Simulation summary

[r2SCAN+rVV10] Si(111), with one H on each top Si atom, etch step (*Si)GeF3 + HF(g) → *SiH + GeF4(g) (HF breaking the last Ge-Si back bond), 1.15 nm² cell: zero-point correction to the activation barrier (from the adsorbed state) = -0.14 eV, zero-point correction to the transition-state energy (relative to the separated reactants) = -0.08 eV, zero-point correction to the adsorption energy before reaction = 0.06 eV, zero-point correction to the reaction energy (from the separated reactants to the separated products) = 0.01 eV
[r2SCAN+rVV10] amorphous SiO2 (1.4 free OH per nm²), ligand transfer O* + Hhfac → O-H* + hfac*, which hands hfac to a top Si atom (originally bonded to 4 O), 1.45 nm² surface cell (remark: one patch of a glass that a learned potential made; the site is in a strained three-membered ring; the surface is metastable, as it has a lower form): zero-point correction to the activation barrier (from the adsorbed state) = -0.09 eV, zero-point correction to the transition-state energy (relative to the separated reactants) = -0.07 eV, zero-point correction to the adsorption energy before reaction = 0.02 eV
[r2SCAN+rVV10] mixed SH- and H-terminated Ge(100)-(2×1), one of each on every dimer, SH all on one side of the dimer row, reaction S-H* + MoO2Cl2 → S-MoO2Cl* + HCl (first ligand exchange), 1.28 nm² surface cell: zero-point correction to the activation barrier (from the adsorbed state) = -0.10 eV, zero-point correction to the transition-state energy (relative to the separated reactants) = -0.06 eV, zero-point correction to the adsorption energy before reaction = 0.04 eV, zero-point correction to the reaction energy (from the separated reactants to the separated products) = -0.04 eV
[r2SCAN+rVV10] clean, 2×1-reconstructed three-layer Ge film on Si(001), reaction SiH2Cl2(g) → SiHCl2* + H* (dissociative adsorption) at the two atoms of one dimer (bare Ge and bare Ge), 2.36 nm² surface cell: zero-point correction to the activation barrier (from the adsorbed state) = -0.06 eV, zero-point correction to the transition-state energy (relative to the separated reactants) = -0.04 eV, zero-point correction to the adsorption energy before reaction = 0.01 eV, zero-point correction to the reaction energy (from the separated reactants to the product) = 0.00 eV
[r2SCAN+rVV10] GaN(10-10), with one F on each top Ga and one H on each top N, etch step *NH + HF(g) → F (on 1 Ga) + *NH-H (HF splitting its H-F bond), 0.99 nm² cell: zero-point correction to the activation barrier (from the adsorbed state) = -0.10 eV, zero-point correction to the transition-state energy (relative to the separated reactants) = -0.01 eV, zero-point correction to the adsorption energy before reaction = 0.08 eV, zero-point correction to the reaction energy (from the separated reactants to the product) = 0.12 eV
[r2SCAN+rVV10] β-Si3N4 (0001) surface with NH2 and NH densities of 6.0 and 6.0 nm⁻², respectively, reaction N-Ta(NMe2)4* + NH3 → N-Ta(NH2)(NMe2)3* + HNMe2 (co-reactant's ligand exchange; following N-H* + Ta(NMe2)5 → N-Ta(NMe2)4* + HNMe2; the grafted Ta is bonded to one NH of the surface), 1.50 nm² surface cell: zero-point correction to the activation barrier (from the adsorbed state) = -0.07 eV, zero-point correction to the transition-state energy (relative to the separated reactants) = -0.01 eV, zero-point correction to the adsorption energy before reaction = 0.07 eV, zero-point correction to the reaction energy (from the separated reactants to the separated products) = 0.05 eV